DFT results

Within r²SCAN+U+rVV10, Cs₂TlWCl₆ (Fm-3m, #225) is found to have a conduction-band effective mass of 1.10 m0.